- monoclinic Ga4Al3As6Sb in No. 8: DFT-LDA calculated occupied-unoccupied gap 0.000 eV
- beta-MgMoO4 in C2/m, Au substituting for Mg (site 2 of 2), 1 in 4: PBEsol+SOC calculated occupied-unoccupied gap 0.406 eV
- triclinic Li3Ta3O8N in No. 1, large pair separation: r2SCAN meta-GGA calculated occupied-unoccupied gap 1.713 eV
- tetragonal Cu6MnWSe8 in No. 115, neutral Se on the Cu site (Se_Cu) (site 2 of 3), 32-atom host supercell: r2SCAN meta-GGA calculated occupied-unoccupied gap 0.000 eV
- t-hafnia, Rh replacing Hf (Rh_Hf), 1-in-8 replacement: r2SCAN+rVV10 calculated occupied-unoccupied gap 0.907 eV
- trigonal Cd3HgZn2Te6 in No. 156, neutral interstitial Cu (Cu_i), 36-atom host supercell: HSE06 hybrid DFT calculated occupied-unoccupied gap 0.000 eV
- cubic Laves phase PuAl2, La replacing Pu (La_Pu), 1-in-16 replacement: PBEsol+D3(BJ)-ATM (remark: doubtful: the moment doesn't fit the electron count, so bands are partly filled on this k-mesh) calculated occupied-unoccupied gap 0.000 eV
- tetragonal BaAgBi in No. 129, Au replacing Ag (Au_Ag), 1-in-8 replacement: rMS-RPBEl calculated occupied-unoccupied gap 0.000 eV
- tetragonal scheelite BVO, Nb replacing Bi (Nb_Bi), 1-in-4 replacement: RS-DDH calculated occupied-unoccupied gap 1.307 eV, total spin moment per cell 2 μB, largest atomic spin magnetic moment 0.760 μB
- cubic BaSrPt in No. 216, Au replacing Pt (Au_Pt), 1-in-8 replacement: HSE06 hybrid DFT calculated occupied-unoccupied gap 0.000 eV
- trigonal Pb2Sn4S3Se3 in No. 156, neutral vacancy on the S sublattice (V_S) (site 2 of 3), 36-atom host supercell: HSE06 hybrid DFT calculated occupied-unoccupied gap 0.000 eV
- Sn3Ge9Si2 in P1, neutral Si vacancy (site 2 of 2), 28-atom cell: HSE06 hybrid DFT calculated occupied-unoccupied gap 0.000 eV
- montroydite (mercury(II) oxide), Au replacing Hg (Au_Hg), 1-in-16 replacement: rev-vdW-DF2 calculated occupied-unoccupied gap 0.128 eV
- trigonal Cd4Hg2Se5Te in No. 156, Al replacing Hg (Al_Hg) (site 2 of 2), 1-in-6 replacement: HSE06 hybrid DFT calculated occupied-unoccupied gap 0.000 eV
- monoclinic ScAuOSe in No. 4, neutral vacancy on the Sc sublattice (V_Sc) (site 2 of 2), 32-atom host supercell: HSE06 hybrid DFT calculated occupied-unoccupied gap 0.000 eV
- In3GaAs3Sb in P1, Al substituting for Ga, 1 in 4: r2SCAN+rVV10 calculated occupied-unoccupied gap 0.000 eV
- trigonal Be6Cd2Zn4Te11Br in No. 156, large pair separation: r2SCAN0 calculated occupied-unoccupied gap 2.312 eV
- monoclinic yttrium oxyorthogermanate in No. 15, Cu replacing Ge (Cu_Ge), 1-in-4 replacement: DD-r2SCANH calculated occupied-unoccupied gap 3.441 eV, total spin moment per cell 3 μB, largest atomic spin magnetic moment 1.114 μB
- tetragonal In2GaPSb2 in No. 119, neutral vacancy on the Ga sublattice (V_Ga), 30-atom host supercell: r2SCAN meta-GGA calculated occupied-unoccupied gap 0.000 eV
- trigonal HfZrPtSe6 in No. 156: DFT-LDA calculated occupied-unoccupied gap 0.000 eV
- MnF2 in Pbcn, neutral Mn vacancy, 24-atom cell: r2SCAN+rVV10 calculated occupied-unoccupied gap 0.875 eV
- orthorhombic Al2MnWO8 in No. 65, Cd replacing Al (Cd_Al), 1-in-4 replacement: DFT-LDA calculated occupied-unoccupied gap 0.000 eV
- monoclinic InGa3Al2Sb6 in No. 5, neutral Sb on the Ga site (Sb_Ga) (site 1 of 3), 36-atom host supercell: DFT-LDA calculated occupied-unoccupied gap 0.000 eV
- orthorhombic FeAl2 in No. 70, neutral vacancy on the Al sublattice (V_Al), 48-atom host supercell: DFT (PBEsol) (remark: doubtful: the moment doesn't fit the electron count, so bands are partly filled on this k-mesh) calculated occupied-unoccupied gap 0.000 eV